PBEsol gives rhombohedral Mg4LiAg2 in R-3m an elastic constant C33 of 66.12 GPa, an elastic constant C44 of 15.74 GPa, a Poisson's ratio (Hill average) of 0.329, a longitudinal speed of sound in a polycrystal of 4.333 km/s, a transverse speed of sound in a polycrystal of 2.186 km/s and an elastic Debye temperature of 270.1 K. PET-OMat-S (machine-learned potential) predicts that AlZn3 in R-3m (+1.5% biaxial strain in the (0001) plane) has a lowest optical phonon at the zone centre (negative if imaginary) of 91.66 cm⁻¹. HSE06 gives rhombohedral Mg2Zn3S3Te2 in R3m (uniaxial [1-100] strain of +1%) (remark: without LO-TO splitting) a highest zone-center phonon of 365 cm⁻¹. rVV10 predicts that trigonal V3CrSe8 in P-3m1 (remark: doubtful: two programs disagree under rVV10) has a density of states within about 0.4 eV of the Fermi level of 0.685 states/eV per atom and an energy of mixing from VSe2 and CrSe2 in the P-3m1 structure of 5.377 meV/atom.